Ga-Zn-O in the amorphous phase (Ga:Zn at. ratio 5:1), O atom (neighbours Ga at 1.80 Å (which has 4 O), Ga at 1.82 Å (4 O), Zn at 1.97 Å (5 O)), defect-free, quenched sample 7, 1 eV broadening, energy scale calibrated to ZnO's measured peak by r2SCAN with half a core hole (remark: such values missed their lab check; a learned potential made the glass) -> onset of the O K-edge absorption (where the cross-section reaches 0.25 Mb) 532.60 eV, centroid of the O K-edge absorption (over 528 to 548 eV) 539.62 eV, peak energy of the O K-edge absorption (1st of 3 peaks) 536.3 eV, peak energy of the O K-edge absorption (2nd of 3 peaks) 539.0 eV, peak energy of the O K-edge absorption (3rd of 3 peaks) 542.6 eV
amorphous InGaZnO4 of low density (4.75 g/cm³), O atom (neighbours Zn at 1.89 Å (which has 4 O), In at 2.07 Å (5 O), In at 2.23 Å (5 O)), defect-free, quenched sample 6, 1 eV broadening, energy scale calibrated to ZnO's measured peak by r2SCAN with a full core hole (remark: such values missed their lab check; a learned potential made the glass) -> onset of the O K-edge absorption (where the cross-section reaches 0.25 Mb) 530.94 eV, centroid of the O K-edge absorption (over 528 to 548 eV) 538.14 eV, peak energy of the O K-edge absorption (1st of 4 peaks) 532.4 eV, peak energy of the O K-edge absorption (2nd of 4 peaks) 534.2 eV, peak energy of the O K-edge absorption (3rd of 4 peaks) 537.9 eV, peak energy of the O K-edge absorption (4th of 4 peaks) 545.2 eV
Ga2O3 in the amorphous state, O atom (neighbours Ga at 1.79 Å (which has 4 O), Ga at 1.86 Å (5 O), Ga at 1.95 Å (5 O)), defect-free, quenched sample 8, 1 eV broadening, energy scale calibrated to ZnO's measured peak by r2SCAN with half a core hole (remark: such values missed their lab check; a learned potential made the glass) -> onset of the O K-edge absorption (where the cross-section reaches 0.25 Mb) 533.09 eV, centroid of the O K-edge absorption (over 528 to 548 eV) 539.51 eV, peak energy of the O K-edge absorption (the only peak) 536.9 eV
Ga-Zn-O in the amorphous phase (Ga:Zn at. ratio 2:1), O atom (neighbours Ga at 1.83 Å (which has 4 O), Ga at 1.84 Å (5 O), Zn at 2.16 Å (6 O)), defect-free, quenched sample 1, 1 eV broadening, energy scale calibrated to ZnO's measured peak by LAK with a full core hole on r2SCAN geometries (remark: such values missed their lab check; a learned potential made the glass) -> onset of the O K-edge absorption (where the cross-section reaches 0.25 Mb) 532.51 eV, centroid of the O K-edge absorption (over 528 to 548 eV) 538.95 eV, peak energy of the O K-edge absorption (1st of 3 peaks) 534.6 eV, peak energy of the O K-edge absorption (2nd of 3 peaks) 538.9 eV, peak energy of the O K-edge absorption (3rd of 3 peaks) 545.9 eV
a-In–Ga–Zn–O with cation ratio In:Ga:Zn = 3:2:1, O atom (neighbours Ga at 1.84 Å (which has 4 O), Ga at 1.92 Å (5 O), In at 2.08 Å (6 O)), defect-free, quenched sample 3, 1 eV broadening, energy scale calibrated to ZnO's measured peak by LAK with a full core hole on r2SCAN geometries (remark: such values missed their lab check; a learned potential made the glass) -> onset of the O K-edge absorption (where the cross-section reaches 0.25 Mb) 532.17 eV, centroid of the O K-edge absorption (over 528 to 548 eV) 538.86 eV, peak energy of the O K-edge absorption (1st of 4 peaks) 534.0 eV, peak energy of the O K-edge absorption (2nd of 4 peaks) 535.9 eV, peak energy of the O K-edge absorption (3rd of 4 peaks) 538.3 eV, peak energy of the O K-edge absorption (4th of 4 peaks) 541.8 eV
amorphous In-Ga oxide (In:Ga = 1:5), O atom (neighbours Ga at 1.85 Å (which has 4 O), Ga at 1.93 Å (5 O), Ga at 1.96 Å (5 O)), defect-free, quenched sample 1, 1 eV broadening, energy scale calibrated to ZnO's measured peak by LAK with a full core hole on r2SCAN geometries (remark: such values missed their lab check; a learned potential made the glass) -> onset of the O K-edge absorption (where the cross-section reaches 0.25 Mb) 532.58 eV, centroid of the O K-edge absorption (over 528 to 548 eV) 539.06 eV, peak energy of the O K-edge absorption (1st of 3 peaks) 534.2 eV, peak energy of the O K-edge absorption (2nd of 3 peaks) 541.8 eV, peak energy of the O K-edge absorption (3rd of 3 peaks) 544.3 eV
In-Ga-O in the amorphous phase (In:Ga at. ratio 2:1), O atom (neighbours Ga at 1.92 Å (which has 6 O), Ga at 1.97 Å (5 O), In at 2.06 Å (5 O); 2.52 Å from the defect) at an O vacancy (charge 0; the missing O was bonded to 2 In and 1 Ga; nearest metals Ga at 1.5 Å, In at 1.9 Å, In at 2.4 Å, In at 3.2 Å and Ga at 3.3 Å), 1 eV broadening, energy scale calibrated to ZnO's measured peak by r2SCAN with half a core hole (remark: such values missed their lab check; a learned potential made the glass) -> onset of the O K-edge absorption (where the cross-section reaches 0.25 Mb) 531.72 eV, centroid of the O K-edge absorption (over 528 to 548 eV) 539.12 eV, peak energy of the O K-edge absorption (1st of 3 peaks) 534.5 eV, peak energy of the O K-edge absorption (2nd of 3 peaks) 538.1 eV, peak energy of the O K-edge absorption (3rd of 3 peaks) 542.1 eV
In-Zn-O in the amorphous phase (In:Zn at. ratio 2:1), O atom (of a hydroxyl; neighbours In at 2.25 Å (which has 6 O), In at 2.29 Å (6 O), In at 2.30 Å (6 O); H at 0.983 Å; 0.98 Å from the defect) at interstitial H (charge +1; as a hydroxyl; nearest metals Zn at 2.4 Å, In at 2.5 Å, In at 2.6 Å, In at 2.7 Å and Zn at 2.8 Å), 1 eV broadening, energy scale calibrated to ZnO's measured peak by LAK with a full core hole on r2SCAN geometries (remark: such values missed their lab check; a learned potential made the glass) -> onset of the O K-edge absorption (where the cross-section reaches 0.25 Mb) 533.65 eV, centroid of the O K-edge absorption (over 528 to 548 eV) 538.96 eV, peak energy of the O K-edge absorption (1st of 3 peaks) 535.5 eV, peak energy of the O K-edge absorption (2nd of 3 peaks) 537.3 eV, peak energy of the O K-edge absorption (3rd of 3 peaks) 544.7 eV
amorphous In-Ga-Zn oxide (In:Ga:Zn = 10:1:1), O atom (neighbours Ga at 1.80 Å (which has 4 O), In at 2.07 Å (6 O), In at 2.10 Å (6 O)), defect-free, quenched sample 6, 1 eV broadening, energy scale calibrated to ZnO's measured peak by r2SCAN with a full core hole (remark: such values missed their lab check; a learned potential made the glass) -> onset of the O K-edge absorption (where the cross-section reaches 0.25 Mb) 532.48 eV, centroid of the O K-edge absorption (over 528 to 548 eV) 538.43 eV, peak energy of the O K-edge absorption (1st of 4 peaks) 534.4 eV, peak energy of the O K-edge absorption (2nd of 4 peaks) 536.2 eV, peak energy of the O K-edge absorption (3rd of 4 peaks) 540.5 eV, peak energy of the O K-edge absorption (4th of 4 peaks) 545.3 eV
In-Zn-O in the amorphous phase (In:Zn at. ratio 5:1), O atom (neighbours In at 2.04 Å (which has 6 O), In at 2.09 Å (6 O), In at 2.09 Å (5 O)), defect-free, quenched sample 5, 1 eV broadening, energy scale calibrated to ZnO's measured peak by r2SCAN with half a core hole (remark: such values missed their lab check; a learned potential made the glass) -> onset of the O K-edge absorption (where the cross-section reaches 0.25 Mb) 531.00 eV, centroid of the O K-edge absorption (over 528 to 548 eV) 538.63 eV, peak energy of the O K-edge absorption (1st of 4 peaks) 533.0 eV, peak energy of the O K-edge absorption (2nd of 4 peaks) 537.4 eV, peak energy of the O K-edge absorption (3rd of 4 peaks) 539.8 eV, peak energy of the O K-edge absorption (4th of 4 peaks) 542.4 eV
amorphous In-Zn oxide (In:Zn = 1:2), O atom (neighbours Zn at 1.97 Å (which has 4 O), Zn at 1.99 Å (5 O), Zn at 2.11 Å (4 O), In at 2.15 Å (6 O)), defect-free, quenched sample 5, 1 eV broadening, energy scale calibrated to ZnO's measured peak by r2SCAN with a full core hole (remark: such values missed their lab check; a learned potential made the glass) -> onset of the O K-edge absorption (where the cross-section reaches 0.25 Mb) 531.89 eV, centroid of the O K-edge absorption (over 528 to 548 eV) 538.45 eV, peak energy of the O K-edge absorption (1st of 2 peaks) 534.7 eV, peak energy of the O K-edge absorption (2nd of 2 peaks) 537.1 eV
amorphous In-Ga-Zn oxide (In:Ga:Zn = 2:1:3), O atom (neighbours Zn at 1.91 Å (which has 4 O), Zn at 1.92 Å (4 O), Zn at 1.98 Å (4 O), Zn at 2.07 Å (4 O)), defect-free, quenched sample 4, 1 eV broadening, energy scale calibrated to ZnO's measured peak by r2SCAN with a full core hole (remark: such values missed their lab check; a learned potential made the glass) -> onset of the O K-edge absorption (where the cross-section reaches 0.25 Mb) 532.09 eV, centroid of the O K-edge absorption (over 528 to 548 eV) 538.74 eV, peak energy of the O K-edge absorption (1st of 3 peaks) 535.1 eV, peak energy of the O K-edge absorption (2nd of 3 peaks) 537.0 eV, peak energy of the O K-edge absorption (3rd of 3 peaks) 541.0 eV
Ga-Zn-O in the amorphous phase (Ga:Zn at. ratio 1:1), O atom (neighbours Ga at 1.88 Å (which has 4 O), Ga at 1.88 Å (4 O), Ga at 1.97 Å (5 O)), defect-free, quenched sample 5, 1 eV broadening, energy scale calibrated to ZnO's measured peak by LAK with a full core hole on r2SCAN geometries (remark: such values missed their lab check; a learned potential made the glass) -> onset of the O K-edge absorption (where the cross-section reaches 0.25 Mb) 532.91 eV, centroid of the O K-edge absorption (over 528 to 548 eV) 538.50 eV, peak energy of the O K-edge absorption (the only peak) 535.2 eV
amorphous In-Ga oxide (In:Ga = 1:2), O atom (neighbours Ga at 1.85 Å (which has 4 O), Ga at 1.90 Å (5 O), In at 2.13 Å (6 O)), defect-free, quenched sample 6, 1 eV broadening, energy scale calibrated to ZnO's measured peak by r2SCAN with a full core hole (remark: such values missed their lab check; a learned potential made the glass) -> onset of the O K-edge absorption (where the cross-section reaches 0.25 Mb) 532.46 eV, centroid of the O K-edge absorption (over 528 to 548 eV) 538.67 eV, peak energy of the O K-edge absorption (1st of 3 peaks) 534.4 eV, peak energy of the O K-edge absorption (2nd of 3 peaks) 538.8 eV, peak energy of the O K-edge absorption (3rd of 3 peaks) 541.3 eV
Ga-Zn-O in the amorphous phase (Ga:Zn at. ratio 1:2), O atom (neighbours Ga at 1.81 Å (which has 4 O), Ga at 1.83 Å (4 O), Zn at 1.99 Å (4 O)), defect-free, quenched sample 1, 1 eV broadening, energy scale calibrated to ZnO's measured peak by LAK with a full core hole on r2SCAN geometries (remark: such values missed their lab check; a learned potential made the glass) -> onset of the O K-edge absorption (where the cross-section reaches 0.25 Mb) 532.73 eV, centroid of the O K-edge absorption (over 528 to 548 eV) 538.52 eV, peak energy of the O K-edge absorption (1st of 3 peaks) 535.2 eV, peak energy of the O K-edge absorption (2nd of 3 peaks) 538.4 eV, peak energy of the O K-edge absorption (3rd of 3 peaks) 543.2 eV
a-In–Ga–Zn–O with cation ratio In:Ga:Zn = 2:1:2, O atom (of a hydroxyl; neighbours Ga at 1.96 Å (which has 5 O), In at 2.26 Å (6 O), In at 2.26 Å (6 O); H at 1.004 Å; 1.0 Å from the defect) at interstitial H (charge +1; as a hydroxyl; nearest metals Ga at 2.5 Å, Ga at 2.5 Å, Zn at 2.6 Å, In at 2.7 Å and In at 2.7 Å), 1 eV broadening, energy scale calibrated to ZnO's measured peak by LAK with a full core hole on r2SCAN geometries (remark: such values missed their lab check; a learned potential made the glass; includes a lasting rearrangement of the glass) -> onset of the O K-edge absorption (where the cross-section reaches 0.25 Mb) 533.69 eV, centroid of the O K-edge absorption (over 528 to 548 eV) 539.59 eV, peak energy of the O K-edge absorption (1st of 2 peaks) 535.5 eV, peak energy of the O K-edge absorption (2nd of 2 peaks) 539.4 eV